Within r2SCAN, the 99 O atoms in amorphous In-Ga-Zn-O (In:Ga:Zn = 2:1:1) (pristine, quenched model 8) (remark: such values missed their lab check; a learned potential made the glass) is found to have a mean absolute ¹⁷O NQCC (C_Q) over all O nuclei of 3.18 MHz, an average absolute nuclear quadrupole coupling constant (C_Q) of ¹⁷O for the 31 sites with 3-fold metal coordination of 4.60 MHz and an average absolute nuclear quadrupole coupling constant (C_Q) of ¹⁷O for the 66 sites with 4-fold metal coordination of 2.52 MHz.
The 96 O atoms in amorphous gallium zinc oxide with an atomic Ga:Zn ratio of 2:1 (pristine, quenched model 5) was studied in HSE06 on r2SCAN geometries (remark: such values missed their lab check; a learned potential made the glass), where its mean absolute ¹⁷O NQCC (C_Q) over all O nuclei equals 4.78 MHz, its average absolute nuclear quadrupole coupling constant (C_Q) of ¹⁷O for the 76 sites with 3-fold metal coordination equals 5.23 MHz and its average absolute nuclear quadrupole coupling constant (C_Q) of ¹⁷O for the 20 sites with 4-fold metal coordination equals 3.05 MHz.
The 102 O atoms in amorphous In-Ga-Zn-O (In:Ga:Zn = 1:4:1) (pristine, quenched model 7) was studied in r2SCAN (remark: such values missed their lab check; a learned potential made the glass), where its mean absolute ¹⁷O NQCC (C_Q) over all O nuclei equals 4.30 MHz, its average absolute nuclear quadrupole coupling constant (C_Q) of ¹⁷O for the 3 sites with 2-fold metal coordination equals 5.57 MHz, its average absolute nuclear quadrupole coupling constant (C_Q) of ¹⁷O for the 67 sites with 3-fold metal coordination equals 5.06 MHz and its average absolute nuclear quadrupole coupling constant (C_Q) of ¹⁷O for the 32 sites with 4-fold metal coordination equals 2.59 MHz.
Within HSE06 on r2SCAN geometries, the 90 O atoms in amorphous In-Ga-Zn-O (In:Ga:Zn = 2:1:3) (pristine, quenched model 4) (remark: such values missed their lab check; a learned potential made the glass) is found to have a mean absolute ¹⁷O NQCC (C_Q) over all O nuclei of 3.28 MHz, an average absolute nuclear quadrupole coupling constant (C_Q) of ¹⁷O for the 28 sites with 3-fold metal coordination of 4.64 MHz, an average absolute nuclear quadrupole coupling constant (C_Q) of ¹⁷O for the 59 sites with 4-fold metal coordination of 2.70 MHz and an average absolute nuclear quadrupole coupling constant (C_Q) of ¹⁷O for the 3 sites with 5-fold metal coordination of 2.12 MHz.
The 91 O atoms in amorphous In-Ga-Zn oxide (In:Ga:Zn = 2:1:2) (defect-free, quenched sample 7) was studied in HSE06 on r2SCAN geometries (remark: such values missed their lab check; a learned potential made the glass), where its mean absolute ¹⁷O NQCC (C_Q) over all O nuclei equals 3.39 MHz, its average absolute nuclear quadrupole coupling constant (C_Q) of ¹⁷O for the 31 sites with 3-fold metal coordination equals 4.72 MHz and its average absolute nuclear quadrupole coupling constant (C_Q) of ¹⁷O for the 60 sites with 4-fold metal coordination equals 2.70 MHz.